At the LAK on r2SCAN geometries level, an O atom (bonded to 1 In and 2 Ga; 3.02 Å from the defect) at interstitial H (charge +1; as a hydroxyl; nearest metals Ga at 2.4 Å, Zn at 2.5 Å, In at 2.7 Å, Ga at 2.8 Å and In at 3.1 Å) in InGaZnO4 with an amorphous structure (remark: such values missed their lab check; a learned potential made the glass) shows a ¹⁷O QCC (C_Q) of 4.97 MHz.